formula, symmetry, functional, shear modulus [GPa], Young's modulus [GPa]
La2O2Te, No. 139, r2SCAN+rVV10, 38, 98